Simulation summary

(0001) Hf2CuB3 surface (P-3m1, no. 164), slab: large by the study of adsorption in BEEF-vdW (on RPBE's structures) => standard deviation of the oxygen adsorption energy over the BEEF-vdW ensemble 0.33 eV
(0001) 1T-VSe2 surface (P-3m1, no. 164), slab: large by the study of adsorption in BEEF-vdW (on RPBE's structures) => standard deviation of the oxygen adsorption energy over the BEEF-vdW ensemble 0.46 eV, σ(E_ads) of OOH from the BEEF-vdW ensemble 0.29 eV, BEEF-vdW error estimate for the adsorption energy of O relative to that of OOH 0.46 eV
CoNi3 (R-3m), (0001) surface, slab: large by the study of adsorption in BEEF-vdW (on RPBE's structures) => standard deviation of the oxygen adsorption energy over the BEEF-vdW ensemble 0.20 eV
(0001) RbTa8C4Se8 surface (P3m1, no. 156) by the study of adsorption in BEEF-vdW (on RPBE's structures) => standard deviation of the oxygen adsorption energy over the BEEF-vdW ensemble 0.10 eV
(10-11) Ag4ZnGa3O8 surface (R-3m, no. 166), slab: large by the study of adsorption in BEEF-vdW (on RPBE's structures) => standard deviation of the oxygen adsorption energy over the BEEF-vdW ensemble 0.11 eV, σ(E_ads) of OOH from the BEEF-vdW ensemble 0.26 eV, BEEF-vdW error estimate for the adsorption energy of O relative to that of OOH 0.18 eV
(210) HfGe surface (Pnma, no. 62), slab: large by the study of adsorption in BEEF-vdW (on RPBE's structures) => standard deviation of the oxygen adsorption energy over the BEEF-vdW ensemble 0.27 eV
(111) MgPt2Sn3 surface (Pn-3m, no. 224), slab: large by the study of adsorption in BEEF-vdW (on RPBE's structures) => standard deviation of the oxygen adsorption energy over the BEEF-vdW ensemble 0.65 eV, σ(E_ads) of CO from the BEEF-vdW ensemble 0.15 eV, BEEF-vdW error estimate for the adsorption energy of O relative to that of CO 0.76 eV
(120) Ta19C20 surface (I4/m, no. 87), slab: large by the study of adsorption in BEEF-vdW (on RPBE's structures) => standard deviation of the oxygen adsorption energy over the BEEF-vdW ensemble 0.46 eV